cubic Al (aluminum) in Fm-3m, decohesion at a (111) layer of interstitial hydrogen atoms, 14.52 H atoms/nm² (1 per primitive in-plane cell), charge-neutral supercell, cleaved between atomic layers 2.30 Å apart; r2SCAN+rVV10 on r2SCAN geometries (remark: not checked against measurements; the guests by themselves already part the crystal); change in rigid work of separation per H atom relative to the pure crystal 0.00 eV; σ_max of the rigid traction–separation curve (estimated at the r²SCAN peak position) 16.3 GPa; relative change in peak traction compared with the pure crystal, estimated at the r2SCAN peak opening 16.6 %
cubic Cu (copper) in Fm-3m, decohesion at a (111) layer of interstitial hydrogen atoms, 9.04 H atoms/nm² (1 per 2 primitive surface cells), charge-neutral supercell, cleaved between atomic layers 2.06 Å apart; r2SCAN+rVV10 on r2SCAN geometries (remark: not checked against measurements); change in rigid work of separation per H atom relative to the pure crystal -0.60 eV; σ_max of the rigid traction–separation curve (estimated at the r²SCAN peak position) 18.9 GPa; relative change in peak traction compared with the pure crystal, estimated at the r2SCAN peak opening -21.5 %